Computed values

With hybrid DFT (HSE06), we obtain for a Si-site vacancy close to the interface of a HfO2/SiO2 bilayer on Si(001) (3.0 Å into the silicon beneath its SiO2-covered top (001) surface (interface 1), position bonded to 4 Si) (remark: one site in one model; shallow levels aren't counted; a nearby site is lower; a lower state of another sort isn't counted) a thermodynamically stable charge state with the Fermi level at the Si valence band maximum of 1 e and a stable defect charge at the n-type limit of the Si gap (E_F = E_CBM) of -2 e.